Computed values

| Compound | Case | Functional | Remark | Ruthenium 3d5/2 electron binding energy below the Fermi level after calibration against a single experimental peak [eV] | Ru 3d5/2 chemical shift referenced to the substrate's own Ru 3d5/2 line [eV] |
|---|---|---|---|---|---|
| Ru(0001) with a quarter monolayer of atomic oxygen adsorbed at hcp hollows in a (2×2) arrangement | surface Ru atom (bonded to H and 9 Ru, and to Si of the adsorbate; 1.2 Å below the adsorbate-free surface's top heavy atom) beside intact adsorbed SiH3(NiPr2), areal coverage of 0.99 per square nanometer | RPBE ΔSCF on r²SCAN+rVV10 geometries | its lab check passed, but had no case like this; at best metastable, as a reacted form is lower | 279.63 | -0.37 |